Simulation summary

Task: estimate the DFT (r2SCAN) result for InSc3N4 (Pmm2) (+1% biaxial strain in the (001) plane).
Answer: energy relative to the unstrained cell 1.835 meV/atom and mean in-plane stress, positive in tension 2.110 GPa

Q: What does PET-OMat-S+D3(BJ) (machine-learned potential) give for InGa3Se3S (P3m1) (+4.5% shear strain between [11-20] and [0001])?
A: The energy relative to the unstrained cell is 1.403 meV/atom and the shear stress is 0.375 GPa.

Q: What does DFT-PBEsol give for W2GeSi3 (Amm2) (+1.6% biaxial strain in the (001) plane)?
A: The energy relative to the unstrained cell is 10.49 meV/atom and the mean in-plane stress, positive in tension is 7.570 GPa.

Q: What does DFT-PBE give for orthorhombic HfNb₂O₉Pb₃ (#65) ((001) biaxial strain, ε = +2.4%) (remark: doubtful)?
A: The energy relative to the unstrained cell is 15.65 meV/atom.

Q: What does DFT-PBE give for orthorhombic Al₂HfO₆Sr (#44) (uniaxially strained by -4.5% along [100])?
A: The energy relative to the unstrained cell is 18.73 meV/atom and the uniaxial stress, positive in tension is -12.66 GPa.

Q: What does vdW-DF-C09 give for trigonal CdHgSTe (#156) ((0001) biaxial strain, ε = -0.5%)?
A: The energy relative to the unstrained cell is 0.331 meV/atom and the mean in-plane stress, positive in tension is -0.340 GPa.

Task: estimate the PET-MAD-S 1.6 (machine-learned potential) result for Sc2PbS4 (Pnma) (-1.2% biaxial strain in the (001) plane).
Answer: energy relative to the unstrained cell 2.423 meV/atom and mean in-plane stress, positive in tension -1.538 GPa

Task: estimate the DFT (LDA) result for trigonal BiSbTe₂ (#156) (+2.4% strain along [11̄00], no Poisson relaxation).
Answer: energy relative to the unstrained cell 3.763 meV/atom and uniaxial stress, positive in tension 1.499 GPa

Task: estimate the MACE-MPA-0+D3(BJ) (machine-learned potential) result for Sb2SSeTe (R3m) (+1.5% biaxial strain in the (0001) plane, other dimensions held).
Answer: energy relative to the unstrained cell 3.787 meV/atom and mean in-plane stress, positive in tension 1.461 GPa

Q: What does PBE+D3(BJ) give for trigonal Se (selenium) (#152) (+2.4% [0001]/[112̄0] shear strain)?
A: The energy relative to the unstrained cell is 1.686 meV/atom and the shear stress is 0.904 GPa.

Q: What does PET-OMAD-S+D3(BJ) (machine-learned potential) give for trigonal Mo₃S₄Se₄W (#156) (+1.8% [112̄0]/[11̄00] shear strain)?
A: The energy relative to the unstrained cell is 1.400 meV/atom and the shear stress is 1.440 GPa.

Task: estimate the MACE-MPA-0+D3(BJ) (machine-learned potential) result for monoclinic ordered Ga₀.₈₇₅Al₀.₁₂₅N (#8) (-1.5% strain along [010], no Poisson relaxation).
Answer: energy relative to the unstrained cell 2.559 meV/atom and uniaxial stress, positive in tension -4.909 GPa

Task: estimate the optB88-vdW result for W2MoSi6 (C222) (-1.5% uniaxial strain along [001]).
Answer: energy relative to the unstrained cell 3.140 meV/atom and uniaxial stress, positive in tension -4.944 GPa

Q: What does CHGNet 0.3.0 (machine-learned potential) give for a sheet of VCrCl6 (+0.75% biaxial strain in its plane)?
A: The energy relative to the unstrained cell is 0.309 meV/atom and the mean in-plane stress, positive in tension is 0.164 N/m.

Task: estimate the DFT-PBEsol result for tetragonal Hf₂O₈TiZr (#111) (+1.5% strain along [100], no Poisson relaxation).
Answer: energy relative to the unstrained cell 2.617 meV/atom and uniaxial stress, positive in tension 5.610 GPa

Task: estimate the DFT-PBE result for A-type Y2O3 (P-3m1) (+1% biaxial strain in the (11-20) plane).
Answer: energy relative to the unstrained cell 1.521 meV/atom and mean in-plane stress, positive in tension 1.891 GPa

Q: What does DFT-PBE give for thortveitite-type yttrium pyrosilicate (uniaxially strained by +1.5% along [010])?
A: The energy relative to the unstrained cell is 1.061 meV/atom and the uniaxial stress, positive in tension is 1.712 GPa.

Q: What does DFT-PBE give for monoclinic AsGaInSb (#8) ((010) biaxial strain, ε = +2%)?
A: The energy relative to the unstrained cell is 6.899 meV/atom and the mean in-plane stress, positive in tension is 1.859 GPa.

Q: What does DFT-PBE give for tetragonal La₂O₂Te (lanthanum oxytelluride) (#139) ((001) biaxial strain, ε = +1%)?
A: The energy relative to the unstrained cell is 2.020 meV/atom and the mean in-plane stress, positive in tension is 1.503 GPa.

Task: estimate the MACE-MPA-0 (machine-learned potential) result for tetragonal ordered AlAs₀.₅Sb₀.₅ (#115) ((001) biaxial strain, ε = -1%).
Answer: energy relative to the unstrained cell 1.263 meV/atom and mean in-plane stress, positive in tension -0.772 GPa

Q: What does EAM (force field) give for δ-Al3Ni2 (P-3m1) (+1.6% uniaxial strain along [0001], other dimensions held)?
A: The energy relative to the unstrained cell is 1.501 meV/atom and the uniaxial stress, positive in tension is 1.871 GPa.

Task: estimate the PBE+D3(BJ) result for t-tellurium (ε_biax = +3% in the (0001) plane, all other strains zero).
Answer: energy relative to the unstrained cell 11.19 meV/atom and mean in-plane stress, positive in tension 1.706 GPa

Task: estimate the PBE+D4 result for zinc-blende indium antimonide (#216) ((111) biaxial strain, ε = -2%).
Answer: energy relative to the unstrained cell 7.728 meV/atom and mean in-plane stress, positive in tension -1.824 GPa

Q: What does DFT (LDA) give for rhombohedral AlAs₂B (#160) (+3% strain along [0001], no Poisson relaxation)?
A: The energy relative to the unstrained cell is 11.27 meV/atom and the uniaxial stress, positive in tension is 6.577 GPa.